Calculated properties

cubic KTlCl₂ (space group Fm3̄m), (110) slab, film thickness 10.6 Å | HSE | electron affinity 1.60 eV
orthorhombic La₃TiAl₂O₉ (space group Cmmm), neutral aluminum vacancy (VAl), 30-site supercell | GGA-PBEsol | density of electronic states g(E) within roughly 0.4 eV on either side of the Fermi level 0.443 states/eV per atom | spin polarisation of the electronic states near the Fermi level -11.26 % | cell spin magnetic moment 0.778 Bohr magnetons | largest single-site spin moment (m_max) 0.209 Bohr magnetons